Simulation summary

At the PBE0-D3(BJ)//ωB97X-D3(BJ) level, the reaction MoHCl4(g) + e⁻ → MoHCl3⁺(g) + Cl⁻(g) + e⁻ (remark: not checked against measurements) shows a thermochemical threshold at 0 K of 7.73 eV.
According to optB88-vdW//rev-vdW-DF2, Rh(C2H4)2Cp adsorbed on Rh(211) precovered with 15.7 H per nm² (A = 1.78 nm²) (remark: the same calculation in rev-vdW-DF2 missed its lab check on clean surfaces; it binds differently on the clean surface) has a ΔE_ads relative to the clean surface (positive = weaker adsorption) of 1.97 eV.
According to ωB97M-V without VV10//ωB97X-D3(BJ), gaseous C2H5I (name: iodoethane) (remark: not checked against measurements) has a mean static electronic polarizability ⟨α⟩ of 9.26 Å^3.
At the LAK on r2SCAN geometries level, a Zn atom (bonded to 3 O and 1 H; to 4 O without the defect; 1.80 Å from the defect) at interstitial H (charge -1; as H on metal; nearest metals Zn at 1.6 Å, Zn at 1.8 Å, Zn at 2.6 Å, Ga at 2.9 Å and Zn at 3.2 Å) in amorphous Ga-Zn oxide (Ga:Zn = 1:5) (remark: such values missed their lab check; a learned potential made the glass; usually not the lowest form at this charge) shows a ⁶⁷Zn NMR quadrupolar coupling parameter C_Q of 43.2 MHz.
According to r2SCAN on HSE06 geometries, the Ge-Fe pair (Ge_Si–Fe_i) in Si (silicon) (charge +1, spin 3/2, about Cs symmetry, nucleus: Si with 4 Si at 2.36 to 2.42 Å and 1 Fe at 2.71 Å, 2.71 Å from the atom with the most spin, mean of 2 alike) has a N↑ − N↓ in the atom's Voronoi cell of 0.016 electrons.
According to r²SCAN, C impurity diffusion in bulk bcc-Mo (remark: this method missed its lab check) has an activation energy for diffusion (including any defect formation energy) of 1.32 eV.
According to r2SCAN ΔSCF on r2SCAN+rVV10 geometries, a surface O atom (bonded to 4 Al; 3.5 Å below the surface's top heavy atom; O-Al 1.85 to 1.97 Å; one of 5 alike) of hydroxyl-terminated alpha-Al2O3(1-102) with 4.1 terminal and 4.1 bridging OH groups per square nanometer has an O 1s BE (vs. E_vac, one-point calibration to experiment) of 536.12 eV, an O 1s chemical shift referenced to the substrate's own O 1s line of 0.30 eV, an O 1s initial-state shift vs. the substrate line of 0.15 eV and a final-state contribution to the O 1s core-level shift relative to the substrate peak of 0.15 eV.
At the LAK on r2SCAN geometries level, an O atom (bonded to 1 Ga and 3 Zn at 1.87 to 2.47 Å) in a-GaZnO (Ga:Zn = 1:2) (quenched, defect-free, sample ID 2) (remark: such values missed their lab check; a learned potential made the glass) shows a C_Q (e²qQ/h) of ¹⁷O of -3.40 MHz.
According to r2SCAN+rVV10//rev-vdW-DF2, CH3N(C)CH2 on the (0001) surface of cobalt (remark: the same calculation in rev-vdW-DF2 missed its lab check) has an E_form (ref. CH4(g), NH3(g), H2(g)) of 4.19 eV.
According to harmonic transition-state theory on rev-vdW-DF2, the reaction CCN* → CN* + C* on Al/Sc-terminated Al3Sc(111) (remark: this method missed its lab check on barriers; an adsorbed atom has sunk below the surface; the surface itself rearranges) has a log10 of the reverse reaction rate per site in s⁻¹ at unit coverages and 300 °C of -1.0.
At the rev-vdW-DF2 level, cyclopentadienyl on IrAl(110) with mixed Al–Ir termination (A = 1.79 nm²) (remark: not checked against measurements) shows an average formation energy per adsorbate with respect to CH4 and H2 gases, 0.6 adsorbates/nm² of 4.72 eV, an average formation energy per adsorbate with respect to CH4 and H2 gases, 1.1 adsorbates/nm² of 4.73 eV, an average formation energy per adsorbate with respect to CH4 and H2 gases, 1.7 adsorbates/nm² of 4.74 eV, an average formation energy per adsorbate with respect to CH4 and H2 gases, 2.2 adsorbates/nm² of 4.76 eV, an average formation energy per adsorbate with respect to CH4 and H2 gases, 2.8 adsorbates/nm² of 4.88 eV and an average formation energy per adsorbate with respect to CH4 and H2 gases, 3.9 adsorbates/nm² of 5.11 eV.
According to rev-vdW-DF2, the surface reaction CNH_ads → NH_ads + C_ads at the Co/Si-terminated (110) surface of CoSi2 (remark: this method missed its lab check) has a forward activation barrier from the adsorbed reactant of 1.03 eV.
At the r²SCAN level, substitutional Al on the Co site at the CSL interface of B20-type CoSi(001) against O-terminated α-quartz SiO2(0001) (solute coverage 1 atom per 1.54 nm², 8:7 coincidence cell, 0° rotation, SiO2 strained 2.9% and 1.8%) (remark: not checked against measurements; an idealized interface, with no sites tried inside the SiO2; the partner has distorted; the host has moments that may be an artifact; the interface was relaxed in a higher electronic state) shows a segregation energy at the most stable site, relative to a substitutional site in bulk CoSi (negative = favorable segregation) of -2.44 eV.
At the r2SCAN + T-matrix and Boltzmann transport level, Pt on C's site in C in Fd-3m (charge +2, no free-carrier scattering, 1e20 defects/cm³) (remark: this method missed its lab check on dopants that give free carriers) shows a relative reduction in κph (300 K) of 80 % and an additional thermal resistivity at 300 K of 1.7 m K/kW.
According to HSE06, defect complex of an oxygen vacancy and an added hydrogen atom near the a-Al2O3/a-InGaZnO4 heterointerface (1.5 Å deep in a-InGaZnO4, measured from interface 1) (remark: one site in one model; a nearby site is lower; a lower state of another sort isn't counted; a lower structure may be missing; the passivant doesn't stay bonded at the defect; includes a wider rearrangement of the stack; not checked against measurements) has a binding energy relative to interstitial H 4.7 Å into amorphous InGaZnO4, bound positive, Fermi level at the amorphous InGaZnO4 valence band edge of -0.15 eV, a binding energy (positive if bound) relative to interstitial H 4.7 Å into the amorphous InGaZnO4, Fermi level at mid-gap of amorphous InGaZnO4 of -0.15 eV and a hydrogen binding energy with respect to interstitial H 4.7 Å into amorphous InGaZnO4 (positive = bound), Fermi level at the conduction-band minimum of amorphous InGaZnO4 of -0.15 eV.
According to scalar-relativistic r2SCAN, the Xe + Ba system (two neutral atoms in free space) (unrestricted formalism, lowest electronic state obtained) has a number of excess majority-spin electrons at a distance of 0.35 Å of 2, a number of excess majority-spin electrons at a distance of 0.4 Å of 0.00, a number of excess majority-spin electrons at a distance of 0.45 Å of 0.00, a number of excess majority-spin electrons at a distance of 0.5 Å of 2, a number of excess majority-spin electrons at a distance of 0.6 Å of 2 and a number of excess majority-spin electrons at a distance of 0.7 Å of 2.
According to PBEsol (partly with r2SCAN force constants) + T-matrix and Boltzmann transport, Re on Al's site in wurtzite AlN in P63mc (charge +2, 2 unpaired electrons, no free-carrier scattering, averaged over directions) (remark: the same calculation in r2SCAN missed its lab check on dopants that give free carriers; the defect's scattering is probably a little low; leaves out scattering by the defect's spin or reorientation) has a critical defect density nc for a 10% loss of lattice thermal conductivity (LTC) at 300 K of 1.4e+18 cm^-3 and a critical defect density nc for a 50% loss of lattice thermal conductivity (LTC) at 300 K of 3e+19 cm^-3.
According to rev-vdW-DF2, the reaction Ni(iPr-dad)2(g) + Al(C2H5)3(g) → NiAl(s) + 4 CH3CCH(g) + 3 C2H4(g) + 4 HCN(g) + 15/2 H2(g) (iPr-dad: 1,4-diisopropyl-1,4-diazabutadiene) (remark: this method missed its lab check, putting depositions too far uphill) has a ΔE_rxn (electronic) of 17.77 eV, a Gibbs reaction energy at 200 °C, all gases at 1 bar each of 3.57 eV, a Gibbs reaction energy at 300 °C, all gases at 1 bar each of 1.12 eV and a Gibbs reaction energy at 400 °C, all gases at 1 bar each of -1.34 eV.
According to r2SCAN+rVV10, rocksalt-structured AlN with substitutional Cr at a cation fraction of 8.33% (fully relaxed Al44Cr4N48 supercell, one special quasi-random structure) (remark: an electronic state is unsure) has an average Bader charge of Al of 2.54 e, an average Bader charge of Cr of 1.62 e and an average Bader charge of N of -2.47 e.
At the RPBE level, substitutional Cl (Cl_Pd) in the off-centre configuration in PdSi (palladium monosilicide) in Pnma, #62 (remark: not checked against measurements) shows a ΔEf relative to the most stable Cl site (Pd-rich limit set by E_f = 0 for a native defect) of 2.39 eV, a ΔEf relative to the most stable Cl site (Si-rich limit set by E_f = 0 for a native defect) of 0.00 eV and a relative formation energy of Cl (most stable site = 0) at chemical potentials midway between the two limits of 1.05 eV.
At the r²SCAN level, Hf incorporated on the Ga sublattice (Hf_Ga) in GaN (gallium nitride) (lowest-energy configuration for each charge state) (remark: not checked against measurements) shows a relaxation volume in charge state +1 with the Fermi level at the valence band maximum of 7.4 Å^3, a relaxation volume for q = +1, EF at the CBM of 13.1 Å^3, a biaxial strain coefficient of the formation energy ((001) plane, tensile strain positive) in charge state +1, Fermi energy at the valence-band maximum of -199 meV/% and a strain derivative of the defect formation energy under uniaxial tension along [100], charge state +1, Fermi level at the VBM of -67 meV/%.
At the r2SCAN-D4/SMD//B3LYP-D4 level, the aqueous cleavage of the Si-O bond of Si(OH)3-OH by two HF (associative alternative to the most favorable pathway found, 1 M etchant as a preformed complex, 3 added explicit waters) (remark: this method missed its lab check) shows a Δ‡G at 25 °C (greatest increase from the reactants or any preceding local minimum) of 53.9 kJ/mol.
According to r²SCAN, Sb substituting for Si at the coincidence interface of B20 CoSi(001) with Ta-terminated WC-type TaN(0001) (solute replacing the most compressed Si atom, one per 1.54 nm², 8:21 surface-cell coincidence, 0° rotation, strain on TaN -0.5% and -1.5%) (remark: not checked against measurements; an idealized interface, with no sites tried inside the TaN; the host has moments that may be an artifact; the interface was relaxed in a higher electronic state) has a solute segregation energy, referenced to a substitutional site in bulk CoSi (negative values favour segregation) of 0.13 eV.
At the r2SCAN+rVV10 level, a 3-layer stack of BN in Ab Bc Cb stacking (atomic planes listed from the bottom, A/B/C for anions and a/b/c for cations) (remark: not checked against measurements) shows a binding energy per pair of adjacent layers of 20.64 meV/Å^2, an electrostatic potential jump from the vacuum below to the vacuum above of 119.3 mV and an out-of-plane 2D polarization (positive upward) of 1.056 pC/m.
According to ωB97M-V//ωB97X-D3(BJ), the gas-phase EI fragmentation pathway SiH2(C2H4) + e⁻ → SiH(C2H4) + H⁺ + 2e⁻ (remark: not checked against measurements) has a thermochemical threshold at 0 K of 17.39 eV.
At the r²SCAN level, the S-H pair (S_O–H_i) in monoclinic hafnium oxide in P21/c, #14 (charge state -1, 3-fold coordinated O site, C1 symmetry) shows a length of the shortest H–Hf bond at the defect center of 1.913 Å and a total spin moment m_spin of 0 μB.
According to LAK on r2SCAN geometries, an O atom (neighbours Zn at 1.87 Å (which has 4 O), Zn at 2.07 Å (4 O), In at 2.10 Å (5 O), Zn at 2.44 Å (5 O); 3.99 Å from the defect) at an O vacancy (charge 0; the missing O was bonded to 1 Ga and 2 Zn; nearest metals Ga at 1.5 Å, Zn at 1.7 Å, Zn at 1.7 Å, Zn at 3.4 Å and Zn at 3.4 Å) in a-InGaZnO (In:Ga:Zn = 1:1:4) (remark: such values missed their lab check; a learned potential made the glass) has a C_Q (e²qQ/h) of ¹⁷O of 2.67 MHz and an EFG asymmetry parameter η of 0.56.
According to HSE06 on r2SCAN+rVV10 geometries, B-substituted wurtzite AlN (16.7% cation-site substitution) (zero stress, single Al40B8N48 SQS, lowest-energy unconstrained switching path found, 48 f.u. reversed) (remark: not checked against measurements) has a polarization switching barrier of 77.7 meV per formula unit.
According to RPBE//rev-vdW-DF2, loss of one F atom from adsorbed SiF3N(CH3)2 to the surface, forming SiF2N(CH3)2* and F*, on Si-terminated NiSi2(111) (remark: not checked against measurements) has a reaction energy with each species adsorbed separately of -0.15 eV.
According to LDA, layered hexagonal (held flat) AlN with Ca on 4.17% of the cation sites and Ti on 4.17% of the cation sites (stress-free, one quasi-random Al44Ca2Ti2N48 cell) (remark: not checked against measurements) has a unit-cell parameter a of 3.312 Å and a unit-cell parameter c of 4.138 Å.
According to r2SCAN + T-matrix and Boltzmann transport, an interstitial O atom (O_i) in GaAs (gallium arsenide) (charge -2, defect conc. 1E20 cm-3, w/o free-carrier scattering) (remark: this method missed its lab check on dopants that give free carriers; the defect's scattering is probably a little low) has a lattice thermal conductivity κL at 200 K of 31.1 W/m-K, a lattice thermal conductivity κL at 400 K of 18.2 W/m-K and a lattice thermal conductivity κL at 600 K of 13.1 W/m-K.
According to r2SCAN + T-matrix and Boltzmann transport, Mn on Mg's site in MgO in Fm-3m (neutral, 5 unpaired electrons, 1e20 defects/cm³, 300 K, relaxation-time approximation) (remark: this method missed its lab check; leaves out scattering by the defect's spin or reorientation) has a ν at 50% cumulative κL of 6.5 THz and a phonon MFP Λ at κ_cum/κL = 50% of 29 nm.